crystal	case	theory	remark	initial-state O 1s BE shift vs. the mean BE inside a-Al2SiO5 [eV]
Al2SiO5/GaN(0001)	model's only O atom bonded to four Al in the amorphous Al2SiO5 in a stack	PBEsol on HSE06 geometries	atoms' shifts narrowly missed their lab check; one small model of the interface	1.63